When the reaction HCHO* → CH2* + O* on Ir(100) is calculated with harmonic transition-state theory on optB88-vdW//rev-vdW-DF2 (remark: the same calculation in rev-vdW-DF2 missed its lab check on barriers), the log10 k_fwd (s⁻¹) at 200 °C is 5.8, the log10 k_fwd (s⁻¹) at 300 °C is 7.2, the log10 k_fwd (s⁻¹) at 400 °C is 8.2, the log10 of the reverse rate constant in s⁻¹ at 300 °C, per site at unit coverages is 4.4 and the log10 of the reactive sticking coefficient at 300 °C is 0.0.
We ran r2SCAN+rVV10 with PBEsol's Born charges and ε∞ on an anatase TiO2/GeO2 (100) superlattice (2 and 1 cation planes in turn, stress-free, space group Imma, the ideal anatase cell's axes, single domain at 0 K and fixed strain) (remark: this method missed its lab check) and found that its mean zero-frequency dielectric permittivity ε(0) is 27.7, its ε⊥(ω = 0) normal to the layers is 30.0, its static dielectric constant along a is 30.0, its static relative permittivity along the b axis is 32.9 and its c-axis static κ is 20.3.
We ran DFT-r2SCAN on interstitial vanadium diffusion in MoP (space group P-6m2) and found that its net Bader charge of the V atom in the transition state is 0.94 e, its magnetic moment of V at the transition state is 0 μB, its relaxation volume at the saddle point is 19.2 Å^3, its shortest V-Mo interatomic distance at the saddle point is 2.23 Å and its shortest V-P interatomic distance at the saddle point is 2.47 Å.
When the complex formed by a substitutional C atom and a Fe interstitial (C_Si–Fe_i) in diamond cubic Si (space group Fd-3m) (M_tot = 3 μ_B at q = +1, M_tot = 2 μ_B at q = 0, metastable state at q = 0) is calculated with HISS (remark: the pair isn't bound at some charges; such values missed their lab check), the luminescence band width at 0 K for capture of a hole by the defect with charge 0 is 0.10 eV.
When the reaction CH3OH* → CH2OH* + H* on Ru(10-15) precovered with 1.8 acac per nm² (1.69 nm² cell, acac: acetylacetonate) is calculated with harmonic transition-state theory on r2SCAN+rVV10//rev-vdW-DF2 (remark: the same calculation in rev-vdW-DF2 missed its lab check on clean surfaces' barriers; any barrier to entering the layer is left out), the common logarithm of the reaction probability per surface collision from the gas phase at 300 °C, layer blocking not included is 0.0.
We ran DFT-PBEsol on the Nb_4 cluster on α-cristobalite SiO2(101) (2.4 OSiMe3/nm², 2.4 OH/nm²) (most stable structure located, not reacted with the substrate) (remark: the same calculation in r2SCAN+rVV10 missed its lab check; an atom lies within the surface; may include a change of the surface itself; rests on an intact structure that is metastable against reacting with the surface) and found that its per-atom dissociation energy of the supported cluster into isolated adatoms is 3.51 eV and its ΔE for detaching one adatom to infinite separation on the surface is 4.78 eV.
We ran r2SCAN with HSE06 band edges on a Mn interstitial (Mn_i) in corundum-type Ga2O3 (remark: a lower state may be missing; an unsure finite-size correction) and found that its zero-phonon line (ZPL) for electron capture at q = +4 is 2.64 eV, its Franck–Condon shift for electron capture at charge +4 is 0.83 eV, its mean phonon energy ħω for electron capture at q = +4 is 69 meV, its lower limit of the Huang-Rhys parameter for electron capture at q = +4 is 12.0, its classical nonradiative multiphonon (NMP) barrier for electron capture in charge state +4 is 0.98 eV and its FWHM at room temperature of the luminescence from electron capture by a centre of charge +4 is 0.61 eV.
We ran HSE06 ΔSCF on r2SCAN+rVV10 geometries on a surface Hf atom (bonded to 6 O, and to F of the adsorbate; 1.2 Å below the adsorbate-free surface's top heavy atom) beside intact adsorbed hexafluorobutadiene on clean m-HfO2(-111) (coverage 0.76 × 10¹⁴ cm⁻²) (remark: its lab check passed, but had no case like this; its calibration, in a metal, may not carry over; at best metastable, as a reacted form is lower; less sure for a transition metal in a compound) and found that its Hf 4f7/2 BE (vs. E_vac of the adsorbate-free surface, one-point calibration to experiment) is 21.89 eV.